Simulation summary

Mo(CO)₆(ads) on Mo(321) was studied in rev-vdW-DF2 (remark: some starts fell apart, so it may be short-lived), where its shortest adsorbate-surface Mo-Mo bond length equals 2.89 Å, its closest C(ads)–Mo(surf) contact equals 2.13 Å, its closest O(ads)–Mo(surf) contact equals 2.12 Å, its maximum Mo–C bond distance in the adsorbate equals 2.30 Å and its maximum C–O bond distance in the adsorbate equals 1.43 Å.
Within ωB97M-V//r2SCAN+rVV10, the reaction Cl* + SiH4 → H* + SiH3Cl on silicon (100) surface, 2×1 dimer reconstruction, with one chlorine atom on each dimer atom (1.18 nm² periodic slab model) (remark: r2SCAN+rVV10 missed its lab check on barriers) is found to have a transition-state energy relative to the adsorbed state of 1.65 eV and an energy of the transition state with respect to the separated reactants of 1.50 eV.
Within PBE0-D3(BJ), the gas-phase reaction W(OEt)6 + NH3 → W(NH2)(OEt)5 + EtOH is found to have an imaginary frequency of the transition state (absolute value) of 311 cm^-1, a R<sub>TS</sub>(N-H) for bond breaking of 1.363 Å, a R<sub>TS</sub>(W-O) for bond breaking of 2.425 Å, an internuclear distance of the partially formed O-H bond in the activated complex of 1.100 Å and an internuclear distance of the partially formed W-N bond in the activated complex of 2.179 Å.
CF<sub>4</sub>/α-quartz SiO<sub>2</sub>(0001), geminal silanol density 9.7 nm⁻² (molecular adsorption, coverage 0.70 nm⁻²) was studied in RPBE-D3//r2SCAN+rVV10 (remark: the same calculation in r2SCAN+rVV10 missed its lab check), where its adsorbate binding energy E<sub>b</sub> (more negative = stronger binding) equals -0.11 eV.
Within transition-state theory on RPBE with PBEsol's prefactor, a single Ir adatom at an A step (with a square microfacet), with Ru in every second site of its edge, of Ir(111) (remark: the same calculation in r2SCAN+rVV10 missed its lab check on barriers; the added element's arrangement is assumed) is found to have a k<sub>hop</sub>,down per path (T = 25 °C) of 100000 s⁻¹, a k<sub>hop</sub>,down per path (T = 100 °C) of 3e+06 s⁻¹, a k<sub>hop</sub>,down per path (T = 250 °C) of 1.4e+08 s⁻¹ and a k<sub>hop</sub>,down per path (T = 400 °C) of 1.2e+09 s⁻¹.
An O atom (bonded to 3 In and 1 Ga; 3.94 Å from the defect) at interstitial H (charge +1; as a hydroxyl; nearest metals Ga at 2.3 Å, In at 2.5 Å, In at 2.8 Å, In at 3.1 Å and Zn at 3.2 Å) in a-InGaZnO<sub>4</sub> (cooling rate 3 K/ps) was studied in r2SCAN meta-GGA (remark: such values missed their lab check; a learned potential made the glass), where its oxygen-17 quadrupolar coupling C_Q equals 2.85 MHz and its EFG asymmetry parameter η equals 0.48.
Ta-doped 2H-MoSe<sub>2</sub> (P63/mmc) with 4.17% of Mo sites substituted (6.7×10²⁰ cm⁻³) (layered crystal in bulk form, neutral dopant superlattice, r2SCAN+rVV10 cell parameters of the undoped host, SOC excluded) was studied in TASK on r2SCAN+rVV10 geometries (remark: not checked against measurements; the sampled k-points may miss some valleys), where its Fermi energy below the valence band edge for jellium doping of the pure host to the same hole density equals 0.304 eV.
A surface Hf atom (bonded to 5 O and N, and to Cl of the adsorbate; 1.2 Å below the adsorbate-free surface's top heavy atom) beside reacted SiMe3Cl (split into C3H9Si (on N) and Cl (on Hf)) on monoclinic HfO<sub>2</sub>(001) after amination, with bridge-bonded NH<sub>2</sub> at 3.8 nm⁻² and bridge-bonded OH at 3.8 nm⁻² (adsorbate coverage of 0.95 per nm²) was studied in r2SCAN on r2SCAN+rVV10 geometries (remark: the surface is metastable, as it has a lower form; other products may be lower), where its ground-state q<sub>Bader</sub>(Hf) equals 2.59 e and its Bader charge of Hf with the core hole (hole charge included) equals 2.71 e.
Within r2SCAN meta-GGA, CrB-type NbB (remark: not checked against measurements) is found to have a PDOS_Nb-s(E<sub>F</sub>)/ΣPDOS(E<sub>F</sub>) of 1 %, a Nb p-state weight in the summed PDOS at E<sub>F</sub> of 1 %, a Nb d-state weight in the summed PDOS at E<sub>F</sub> of 88 %, a PDOS_B-s(E<sub>F</sub>)/ΣPDOS(E<sub>F</sub>) of 1 % and a B p-state weight in the summed PDOS at E<sub>F</sub> of 9 %.
Within rev-vdW-DF2, *SiH<sub>4</sub> → *SiH<sub>3</sub> + *H on t-WSi<sub>2</sub>(112) (tetragonal phase, Si-terminated) (remark: this method missed its lab check) is found to have a reaction barrier measured from the adsorbed reactant of 0.45 eV and a transition-state energy referenced to the vapor-phase reactant of 0.22 eV.
Within r2SCAN ΔSCF on HSE06 geometries, a Si atom (bonded to 1 N at 1.63 Å, 2 O at 1.65 to 1.67 Å and 1 Si at 2.29 Å; bonded to the added N; 0.2 Å into the Si0.5Ge0.5 from the interface) at an O vacancy with added N (charge -1; 0.1 Å into the Si0.5Ge0.5 from the interface) in a stack of SiO<sub>2</sub> on Si<sub>0.5</sub>Ge<sub>0.5</sub>(001) biaxially strained to the Si lattice constant (remark: atoms' shifts narrowly missed their lab check; one small model of the interface; the alloy is an ordered stand-in; includes a wider rearrangement of the stack; atoms move off their sites; the frozen core made Si's shifts 12% too large in test molecules) is found to have a Si 2p BE shift vs. the same atom without the defect of -0.43 eV.
Within rev-vdW-DF2, SiClF<sub>3</sub> on Ru/Si-terminated RuSi(110) (CsCl prototype) is found to have a change in zero-point vibrational energy (ZPVE) upon adsorption of 0.02 eV, a net charge of the adsorbed species by Bader analysis of -0.05 e, a Δφ on adsorption at 0.97 nm² per adsorbate of -0.06 eV and a harmonic ν<sub>max</sub> of the adsorbate of 964 cm^-1.
Within DD-PBE0 on HSE06 geometries, Si<sub>C</sub>-H<sub>i</sub> in 4H-SiC (4H polytype, charge 0, spin 1/2, on the hexagonal site of C, about Cs symmetry, nucleus: Si with 4 C at 1.87 to 1.89 Å, 6.48 Å from the atom with the most spin) (remark: this charge is never the stable one; the isotropic part lacks core polarization) is found to have an isotropic part of the ²⁹Si hyperfine tensor of -19.5 MHz and an anisotropic ²⁹Si hyperfine constant b (A∥ = a + 2b) of -1.51 MHz.
The reaction Hf(MeCp)2Me(OMe) → C14H19HfO* + H* (by C-H scission; Hf(MeCp)2Me(OMe) = methoxo(methyl)bis(methylcyclopentadienyl)hafnium) on bare W(110) (1.13 nm² cell) was studied in rev-vdW-DF2//r2SCAN+rVV10 (remark: not checked against measurements), where its reaction energy to the adsorbed products, relative to the separated reactants equals -3.34 eV.
Within ωB97M-V//ωB97X-D3(BJ), the Cl⁻ + VO⁺ ion-pair channel of gas-phase VOCl under electron impact (remark: not checked against measurements) is found to have a thermochemical threshold at 0 K of 8.14 eV.
the aqueous cleavage of the Si-N bond of Si(NH2)2F-NHSiH3 (a cluster model of silicon nitride) by F⁻ (3 further explicit waters, etchant at 1 mol/L, associative path) was studied in ωB97M-V/C-PCM//B3LYP-D4 (remark: this method missed its lab check), where its ΔG of the reactant complex vs. separated reactants (25 °C) equals 31.5 kJ/mol, its Gibbs energy of activation for TS1 measured from the separated reactants (Si-O formation and H transfer, 25 °C) equals 71.0 kJ/mol, its free-energy difference at 25 °C (first intermediate, an adduct, minus separated reactants) equals 46.4 kJ/mol, its G(TS2, 2 H transfers) − G(separated reactants) at 25 °C equals 58.1 kJ/mol, its free energy of intermediate 2 (an adduct) with respect to the isolated reactants at 25 °C equals -1.3 kJ/mol and its G<sub>rel</sub> of the 3rd TS (Si-F bond-forming step, T = 25 °C, zero at separated reactants) equals 67.3 kJ/mol.
Within ωB97M-V//r2SCAN+rVV10, the reaction PHC(CH3)3* → PH2* + CH2C(CH3)2(g) (β-hydride elimination; the group's β H atom goes to the P atom that bore the alkyl) at the two atoms of one dimer (Ge-PHC(CH3)3 and Ge-H) on Si(001)-(2×1) with first-layer atoms of Ge and all other surface sites capped by H (2.36 nm² simulation cell) (remark: not checked against measurements; a lower path may exist) is found to have an activation barrier of 3.23 eV and an energy barrier of the reverse surface reaction, from adsorbed products of 2.26 eV.
Within TASK, interstitial H in the Si<sub>3</sub>N<sub>4</sub>/Si(001) interface region (bonded to 1 N (charge +1) or 2 Si (charge -1), 0.5 Å into Si from interface 1) (remark: one site in one model; the H stays a proton, with its electrons on the stack's own atoms; the same calculation in HSE06 missed its lab check) is found to have a disproportionation energy U_eff for 2 D^q → D^(q+1) + D^(q−1), q = 0 of -1.03 eV.
Within r2SCAN+rVV10, Mo(NMe2)4 adsorbed on amorphous Si3N4 with 4.3 NH2 and 4.3 NH per nm² (molecular adsorption, coverage 0.86 nm⁻²) (remark: partly dissociated, with a bond stretched by over 18%; one small patch, and a learned potential made the glass; the surface is metastable, as it has a lower form; a bond of the surface opens) is found to have a net charge of the adsorbed species by Bader partitioning of -0.05 e and an adsorption-induced change in vacuum level, ΔE<sub>vac</sub> of -0.62 eV.
Within BEEF-vdW on rescaled rev-vdW-DF2 geometries, a single Ni-for-Si substitution 0.4 Å under the terminating Sc plane of ScSi(010) (axes c < a < b) (remark: the same calculation in rev-vdW-DF2 missed its lab check on pure metals; reference state: run without spin, though it may be magnetic) is found to have a ΔE<sub>seg</sub> (this site minus the equivalent site at 5.4 Å depth) of -0.20 eV.
N on S's site at the I2 stacking fault on (0001) in CdS in P63mc (charge -1) was studied in HSE06 on r2SCAN geometries (remark: not checked against measurements), where its dopant segregation energy at the site closest to the fault plane, taken from the side of the polar fault with the lower dopant energy, negative values meaning segregation is favored equals 0.054 eV and its dopant segregation energy at the most favorable site near the fault, taken from the side of the polar fault with the lower dopant energy, negative values meaning segregation is favored equals 0.020 eV.
Within r2SCAN-D4//ωB97X-D3(BJ), the dipolar dissociation (DD) channel e + Nb(O)H₃ → H⁻ + [Nb(O)H₂]⁺ + e (gas phase, rearranged cation) (remark: not checked against measurements; a ground state's spin is unsure) is found to have a thermochemical threshold at 0 K of 10.21 eV.
Al(CH<sub>3</sub>)F<sub>2</sub>/IrAl(110) with mixed Al/Ir termination was studied in rev-vdW-DF2, where its closest Al(ads)–Ir(surf) contact equals 2.49 Å, its shortest adsorbate-surface Al-Al bond length equals 2.87 Å, its closest F(ads)–Al(surf) contact equals 1.90 Å, its Al–C bond length in the adsorbate equals 1.94 Å, its C–H bond length in the adsorbate equals 1.10 Å and its Al–F bond length in the adsorbate equals 1.83 Å.
A Zn atom (bonded to 5 O; to 4 O without the defect; 3.62 Å from the defect) at an O vacancy (charge 0; the missing O was bonded to 2 In and 3 Zn; nearest metals Zn at 2.0 Å, In at 2.0 Å, Zn at 2.1 Å, In at 2.2 Å and Zn at 2.5 Å) in a-In-Zn-O (cation ratio In:Zn = 1:2) was studied in r2SCAN meta-GGA (remark: such values missed their lab check; a learned potential made the glass; it may ionize in a larger cell), where its C_Q(⁶⁷Zn) equals -11.8 MHz and its EFG asymmetry parameter η equals 0.48.